DFT results

* KSrMoCl6 (P-31c): r2SCAN+U+rVV10 energy above the ground-state hull 42 meV atom⁻¹, mass density 2.69 g/cm3